Simulation summary

F-exchanged Si(100)-(2×1):H (one H per dimer atom) with 5.1 H per nm² converted to F, removal of one surface atom as SiF2(g), A = 1.18 nm² per surface cell by rev-vdW-DF2//r2SCAN+rVV10 (remark: not checked against measurements; an upper bound) → lowest-energy removal cost among the sites examined, any ligands taken off the surface 4.18 eV
SiH2Cl(a) → SiH2(a) + Cl(a) on the Cu(111) facet by rev-vdW-DF2 (remark: not checked against measurements) → reaction energy with each species adsorbed separately 0.03 eV
aqueous cleavage of the Si-O bond of Si(OH)3-OAl(OH)3⁻ (a cluster model of a silicate of Al) by water, 3 additional explicit water molecules, pure water, associative mechanism by PBE0-D3(BJ)/SMD//B3LYP-D4 (remark: this method missed its lab check; the change with temperature is unreliable; the metal has fewer neighbors than in many solids, so may react far more easily than its film; the metal may hold too few waters; forms with a further bridge, which can be much lower, were left out) → log10 k (Eyring, per bond, k in s⁻¹, 80 °C, pure water) -4.1, log10 k (Eyring, per bond, k in s⁻¹, 160 °C, pure water) -2.9
aqueous-phase complexation of [IrCl4(H2O)2]⁻ with Cl⁻ yielding [IrCl5(H2O)]²⁻ and H2O by ωB97M-V/SMD//B3LYP-D4 with 12 explicit outer waters (remark: this method missed its lab check; the method's mean absolute error on like measurements is 1.8 log units) → log10 of the association constant at 25 °C -2.0, ΔrG° at 25 °C 11.3 kJ mol⁻¹
gas-phase reaction Al(CH3CH(CH3)O)(CH3)2 + Si(OCH3)(OSiH3)3 → Al(OSi(OSiH3)3)(CH3CH(CH3)O)(CH3) + C2H6, second reactant: a molecular model of a methoxy group; surface modeled: silica by ωB97M-V//ωB97X-D3(BJ) (remark: not checked against measurements) → enthalpy barrier at 298 K with respect to the free reactants on the singlet potential energy surface 146.2 kJ mol⁻¹
Ni(CH2CHCH2)2 adsorbed on δ-Ni2Si(100) (b < a < c setting) with Ni termination by rev-vdW-DF2 → d_min(Ni–Si), adsorbate Ni to surface Si 2.29 Å, shortest bond from adsorbate Ni to surface Ni 2.50 Å, d_min(C–Ni), adsorbate C to surface Ni 2.05 Å, d_min(H–Ni), adsorbate H to surface Ni 1.77 Å, maximum C-C bond length within the adsorbate 1.47 Å, longest Ni-C bond length in the adsorbate 2.08 Å
bare TiN(100), reaction [C4H7O]* + Ru(chd)(CO)3 → [C4H7O]Ru(chd)(CO)2* + CO (Ru(chd)(CO)3 = tricarbonyl(1,3-cyclohexadiene)ruthenium) at a full inhibitor layer of butanal (bound by butanal → C4H7O* + ½ H2; 5.6 per nm²), less one molecule per cell,, 1.78 nm² cell, gas at 10 Pa by transition-state theory on rev-vdW-DF2//r2SCAN+rVV10 (remark: not checked against measurements; its electronic state is in doubt; with estimated vibrations) → log k (base 10, k in s⁻¹) for the surface reaction from the adsorbed state at 250 °C -14.4
SiH3SiH2* dissociation into SiH3* and SiH2* on Ru(0001) by rev-vdW-DF2 (remark: not checked against measurements; an adsorbate has partly split) → reaction energy with each species adsorbed separately -0.15 eV